When CaTaO2N (Pmc21) (at 300 K) is calculated with r2SCAN, the 100 × F_cubic/F_harmonic at classical thermal displacements is 13, the % of heat-carrying phonon scattering from 4ph processes is 7 and the coherence contribution to lattice thermal conductivity in percent is 16. When Ho3TaO7 (holmium tantalum oxide) (C2221, #20) is calculated with r2SCAN (remark: signs depend on the cell's orientation), the linear electrooptic coefficient r41 (ionic term) is 0.67 pm/V, the linear electrooptic coefficient r63 (ionic term) is -0.56 pm/V and the linear electrooptic coefficient r52 (ionic term) is 0.02 pm/V.